Computed values

We ran r2SCAN meta-GGA on the recoil ejection of Al from the surface of initially clean Al(110) with 6.7 Cl atoms added per nm² (Al launched straight out along the surface normal, 7×Al-Al + 2×Al-Cl bonds, 2.08 Å under the highest atom, A = 0.90 nm², T = 0 K) and found that its mean length of its Al-Al bonds to the surface (before the kick) is 2.85 Å, its mean length of its Al-Cl bonds to the surface (before the kick) is 2.44 Å, its Bader charge of the kicked Al (before the kick) is 0.72 e, its mean Bader charge of the Al bonded to it (before the kick) is 0.14 e and its mean Bader charge of the Cl bonded to it (before the kick) is -0.85 e.